First-principles data

Q: What does optB88-vdW give for Cu3VS4 (space group P-43m)?
A: The E_form is -0.63 eV/atom.

Q: What does SevenNet-0 (machine-learned potential) give for MnNi7 (space group Fm-3m)?
A: The E_form is -0.05 eV/atom.

Q: What does LDA give for Ba2CaPbS4 (space group P2/m)?
A: The E_form is -1.82 eV/atom.

Q: What does HSE06 give for HfW (space group Fd-3m)?
A: The E_form is 0.24 eV/atom.